First-principles data

Compound & Space group & Case & Functional & Remark & Formation energy [eV] \\
\hline
ordered Si$_{0.5}$Ge$_{0.5}$ & Imm2, orthorhombic & neutral vacancy on the Si sublattice (V$_\text{Si}$) (site 3 of 5), Si-rich environment, 32 atoms per supercell & SevenNet-0 (machine-learned potential) & - & 1.93 \\
Ti$_{2}$WAl & Fm$\bar{3}$m, cubic & neutral Al on the W site (Al$_\text{W}$), supercell size: 32 atoms, reference: pure elements & r2SCAN+SOC & doubtful & -1.21 \\
Ba$_{2}$Ir$_{3}$O$_{8}$ & C2/m, monoclinic & neutral vacancy on the O sublattice (V$_\text{O}$) (site 2 of 3), supercell size: 26 atoms, reference: pure elements & SevenNet-0 (machine-learned potential) & - & 2.77 \\
Ti$_{4}$PdS$_{8}$ & C2/m, monoclinic & neutral vacancy on the S sublattice (V$_\text{S}$) (site 2 of 3), supercell size: 26 atoms, reference: pure elements & r²SCAN & - & 2.66 \\
MnFe$_{5}$Co$_{6}$ & Immm, orthorhombic & neutral B interstitial defect (B$_\text{i}$), supercell size: 24 atoms, reference: pure elements & r2SCAN-L & doubtful: it includes the strain energy of another functional's geometry & 1.75 \\
Hf$_{2}$Sn$_{3}$S$_{10}$ & P$\bar{3}$m1, trigonal & neutral vacancy on the S sublattice (V$_\text{S}$) (site 5 of 5), supercell size: 45 atoms, reference: pure elements & r2SCAN+D3(BJ)-ATM & - & 1.94 \\
FrSnBr$_{3}$ & Pm$\bar{3}$m, cubic & neutral Fr self-interstitial (Fr$_\text{i}$), supercell size: 35 atoms, reference: pure elements & LAK & doubtful: it includes the strain energy of another functional's geometry & 0.13 \\
Gd$_{2}$CuS$_{2}$Te$_{2}$O$_{14}$ & P$\bar{1}$, triclinic & neutral vacancy on the O sublattice (V$_\text{O}$) (site 3 of 7), supercell size: 42 atoms, reference: pure elements & r²SCAN & - & 3.21 \\
ordered Ba$_{0.5}$Sr$_{0.5}$ & P6$_{3}$/mmc, hexagonal & neutral vacancy on the Ba sublattice (V$_\text{Ba}$), Ba-rich environment, 36 atoms per supercell & r²SCAN & - & 1.06 \\
Sr$_{3}$NbTi$_{2}$O$_{9}$ & P$\bar{3}$m1, trigonal & neutral vacancy on the O sublattice (V$_\text{O}$) (next to 2 Ti), supercell size: 30 atoms, reference: pure elements & MACE-MPA-0 (machine-learned potential) & - & 5.88 \\
Mg$_{2}$HgZn$_{5}$S$_{8}$ & P3m1, trigonal & neutral vacancy on the S sublattice (V$_\text{S}$) (site 2 of 8), supercell size: 64 atoms, reference: pure elements & mBEEF & doubtful: it includes the strain energy of another functional's geometry & 2.23 \\
Y$_{2}$SSe$_{2}$ & Cmcm, orthorhombic & neutral He interstitial defect (He$_\text{i}$), supercell size: 30 atoms, reference: pure elements & PBEsol & - & 0.95 \\
MgSb$_{4}$Te$_{7}$ & P$\bar{3}$m1, trigonal & neutral vacancy on the Sb sublattice (V$_\text{Sb}$) (site 1 of 2), supercell size: 48 atoms, reference: pure elements & PBEsol+D3(BJ) & doubtful: it includes the strain energy of another functional's geometry & 2.36 \\
In3PAs2 & P63mc & neutral P vacancy, 36-atom cell, from the pure elements & HSE06 & doubtful: it includes the strain energy of another functional's geometry & 2.99 \\
GaAlAsSb & P$\bar{4}$m2, tetragonal & neutral vacancy on the Al sublattice (V$_\text{Al}$) (next to 4 Sb), supercell size: 32 atoms, reference: pure elements & r2SCAN+D3(BJ)-ATM & doubtful & 2.56 \\
Zn4Se3Te & Amm2 & neutral Te-on-Se antisite (site 1 of 2), 32-atom cell, from the pure elements & PET-OMat-S (machine-learned potential) & - & 0.53 \\